LAK on r²SCAN geometries run on heavily doped InGaZnO4 (R3m) in which 1.4×10²¹ germanium atoms per cm³ replace 11.1% of the zinc atoms, layered Ga/Zn ordering, periodically repeated neutral impurities of Cs symmetry, r2SCAN lattice of the pure host crystal, spin-orbit coupling not included (remark: not checked against measurements) finished: number of free electrons per dopant = 2
transition-state theory on rev-vdW-DF2//r²SCAN+rVV10 run on F-covered amorphous SiO2 (4.1 F atoms/nm²), etch step (*O)SiF3 + Cl(g) → *O• + SiClF3(g) (Cl• breaking the last Si-O back bond, from the Si side; once the site has reacted with 1 HF), Si site, starting bonds (Å): F 1.56, F 1.56, F 1.57, O 1.60, cell 1.45 nm² (remark: r2SCAN+rVV10 missed its lab check on barriers; one patch of a glass that a learned potential made; one site of one small amorphous model; semilocal DFT tends to lower or remove radicals' barriers; the products lie above the transition state; the surface is metastable, as it has a lower form) finished: log10 of the rate constant of crossing the barrier in s⁻¹ (from the adsorbed state, 25 °C) = -3.6, log10 of the rate constant of crossing the barrier in s⁻¹ (from the adsorbed state, 250 °C) = 3.1
r2SCAN run on luzonite Ga0.75Al0.25As (space group P-43m, no. 215), Ba_Al, ordered alloy finished: unpaired electrons (charge +1) = 0.0, unpaired electrons (charge 0) = 1, unpaired electrons (charge -1) = 0.0, local moment on the Ba atom (charge 0, in its PAW sphere) = 0.04 μB
r²SCAN+rVV10 run on PCl3(ads) on bare monoclinic-phase HfO2(-111), intact molecule, surface coverage 0.76 nm^-2 (remark: not checked against measurements; at best metastable, as a reacted form is lower in r2SCAN+rVV10) finished: adsorption energy (negative if bound) = -1.12 eV
B2GP-PLYP-D3(BJ)//ωB97X-D3(BJ) run on gas-phase dissociative ionization e⁻ + ScCp2H → ScCp2 + H⁺ + 2 e⁻ (remark: not checked against measurements) finished: thermochemical threshold energy at 0 K = 16.50 eV
rev-vdW-DF2 run on a 6-atom Fe cluster on bare β-Si3N4(0001), lowest form found, unreacted with the surface (remark: the same calculation in r2SCAN+rVV10 missed its lab check; its magnetic state differs between methods; the surface is metastable, as it has a lower form; the flat form isn't level) finished: binding energy per atom against isolated adatoms (positive if bound) = -0.20 eV, energy per atom relative to the bulk metal = 0.63 eV, binding energy per atom against free atoms (positive if bound) = 4.41 eV, energy to split into adsorbed clusters of 4 and 2 atoms = -0.98 eV, energy to split into adsorbed clusters of 3 and 3 atoms = -1.53 eV
rev-vdW-DF2 run on pristine Mo(110), band of the C-H stretch of CH bonded to two C and two Mo (the lower in wavenumber of 2 such; one mode per cell) at the reacting site after the step C5H5* → C5H4* + H* (earlier: Cp is adsorbed alone), slab model with a cell area of 1.1 nm² (remark: the product may have lower forms) finished: mean length of the stretching bonds = 1.124 Å
r2SCAN run on diffusion of the interstitial N along the (114)[1-10] symmetric tilt grain boundary in C11b MoSi2 (remark: not checked against measurements) finished: migration barrier (along [1-10]) = 1.88 eV, migration barrier (along [22-1]) = 1.88 eV, migration barrier in the easiest direction minus the bulk's = 0.92 eV, migration barrier in the easiest direction minus the bulk's, plus the segregation energy = -1.66 eV